{"formula": "ClF3/Cu2O(111) adsorption system with a bare substrate", "case": "coverage 0.81 per nm², reacted: split into Cl (on Cu) and 3 × F (on Cu), 3 Cl-F bonds opened", "xc": "r2SCAN+rVV10", "remark": "the gap nearly closes, so it's sensitive to the cell and method; distant slab atoms move, so it may depend on the cell's size; the surface is metastable, as it has a lower form", "net Bader charge on the adsorbate's original atoms [e]": -2.65, "vacuum energy level shift on adsorption [eV]": 1.07, "absolute Hirshfeld spin moment of the adsorbate [μB]": 0.03}
{"formula": "1,3-dimethylimidazol-2-ylidene adsorbed on TiN(111), with a full layer of O in the places of the next N, and H on one O in three", "case": "coverage 1.08 per nm², reacted: C5H9N2 (with H from the surface, unbound)", "xc": "r2SCAN+rVV10", "remark": "an idealized termination", "net Bader charge on the adsorbate's original atoms [e]": 0.75, "adsorbate-induced work-function shift, Δφ [eV]": -1.91}